{"formula": "Bi2Sb4Se4Te5", "sg": "Cm", "xc": "rVV10", "V/N [A^3/atom]": 32.2}
{"formula": "rutile GeO2", "sg": "P42/mnm", "case": "(100) surface, 11.1 Å film", "xc": "DFT (LDA)", "remark": "doubtful: it includes the strain energy of another functional's geometry", "surface energy γ [J m⁻²]": 1.41}
{"formula": "ordered In0.5Ga0.5Sb(110) surface", "sg": "Pmc2_1, orthorhombic", "case": "3.9 Å thick", "xc": "DFT-r2SCAN", "mean NN distance [Å]": 2.668, "height difference between the highest and lowest nuclei in the film [Å]": 2.265, "minimum distance between any two atoms [Å]": 2.622}
{"formula": "MnNi2Al3", "sg": "P4/mmm, tetragonal", "xc": "HSE12", "total magnetic moment per atom [μ_B/atom]": 0.56}
{"formula": "MnNi3Ga", "case": "(110) film, about 8 Å thick (on the ordered crystal's own axes), with Pt for the outermost Ni", "xc": "HISS", "remark": "doubtful: the cells may differ in a second way, such as a distortion that only some of them made, so their differences needn't come from the stated change", "total magnetic moment per atom [μ_B/atom]": 1.24}
{"formula": "ordered Sn0.25Si1.25Ge0.5C", "sg": "Pm, monoclinic", "case": "neutral vacancy on the Si sublattice (site 2 of 5), 24-atom host supercell", "xc": "r2SCAN+SOC", "remark": "doubtful", "average DOS within approximately ±0.4 eV of the Fermi level [states/eV per atom]": 0.123}
{"formula": "zinc-blende InP", "sg": "F-43m", "case": "Ta substituting for In, 1 in 16", "xc": "DFT-r2SCAN", "cell spin magnetic moment [μB]": 2, "maximum spin magnetic moment on a single atom [μB]": 1.065}
{"formula": "Mg2TiAu3(101) surface", "sg": "P4/mmm, tetragonal", "case": "12.0 Å thick", "xc": "DFT-HSE06", "remark": "doubtful: it includes the strain energy of another functional's geometry", "surface energy γ [J m⁻²]": 1.27}
{"formula": "ordered W0.25Mo0.75Se1.5Te0.5", "sg": "Imm2, orthorhombic", "case": "neutral interstitial O atom, 24-atom host supercell", "xc": "GW (G0W0@r2SCAN)", "calculated largest spacing between adjacent energy levels near the Fermi level [eV]": 1.171, "calculated E_gap (HOMO-LUMO) [eV]": 1.171}
{"formula": "Ba4Mn3NiAs4N2", "sg": "P1, triclinic", "xc": "DFT-r2SCAN", "remark": "doubtful", "ΔH_f [eV atom⁻¹]": -0.94}
{"formula": "AuCoS2", "sg": "P63/mmc", "case": "Pb substituting for Co, 1 in 8", "xc": "DFT-HSE06", "calculated largest spacing between adjacent energy levels near the Fermi level [eV]": 0.413, "calculated E_gap (HOMO-LUMO) [eV]": 0.000}
{"formula": "Cd5HgS5Se", "sg": "Pm", "xc": "PET-OMAD-S (machine-learned potential)", "V/N [A^3/atom]": 25.4}
{"formula": "TiAg2Al9", "sg": "P4/mmm, tetragonal", "case": "substitutional Zn on the Ag site, 1/8 substitution", "xc": "DFT-HSE06", "average DOS within approximately ±0.4 eV of the Fermi level [states/eV per atom]": 0.332}
{"formula": "ordered PbS0.2Te0.8", "sg": "C2/m, monoclinic", "xc": "DFT-r2SCAN", "V/N [A^3/atom]": 33.1}
{"formula": "Be2H3BO5", "sg": "P1", "case": "sheet, 2 layers", "xc": "r2SCAN+D3(BJ)", "remark": "doubtful", "work function Φ [eV]": 2.21}
{"formula": "ordered CaMg1.5Zn0.5(10-10) surface", "sg": "P6_3/mmc, hexagonal", "case": "5.3 Å thick", "xc": "DFT-r2SCAN", "work function Φ [eV]": 3.09}
{"formula": "Ga2PAs", "sg": "R-3m", "xc": "PET-OMAD-S (machine-learned potential)", "ΔH_f [eV atom⁻¹]": -0.21}
{"formula": "ordered PbSe0.25Te0.75", "sg": "Cmmm, orthorhombic", "xc": "SevenNet-0 (machine-learned potential)", "bulk modulus B [GPa]": 38}
{"formula": "SrCa2MgAu4", "sg": "R-3m", "case": "(10-10) surface, 5.7 Å film", "xc": "DFT-r2SCAN", "calculated E_gap [eV]": 0.00}
{"formula": "ScHf3N2", "sg": "P-3m1", "case": "neutral Sc-on-Hf antisite, 36-atom cell, from the pure elements", "xc": "DFT-PBEsol", "E_form [eV]": -0.01}
{"formula": "CuIn2Sb2", "sg": "P2_1/c, monoclinic", "xc": "DFT-HSE06", "calculated E_gap [eV]": 0.00}
{"formula": "SrPt4Ga2", "sg": "P42/mnm", "case": "(001) surface, 6.0 Å film", "xc": "optB88-vdW", "average DOS within approximately ±0.2 eV of the Fermi level [states/eV per atom]": 0.520}
{"formula": "hexagonal cesium vanadium trichloride(11-20) surface", "sg": "P6_3/mmc, hexagonal", "case": "10.8 Å thick", "xc": "EV93", "remark": "not the ground state", "maximum spin magnetic moment on a single atom [μB]": 2.647}
{"formula": "CrPdAs", "sg": "Pnma, orthorhombic", "xc": "PBEsol+DMFT", "largest lasting magnetic moment of any d shell in the paramagnetic regime [μB]": 3.484, "maximum instantaneous local moment of a d shell [μB]": 3.737}